Simulation summary

* Hf5Al3N in P63/mcm, (11-20) surface: r²SCAN work function 4.53 eV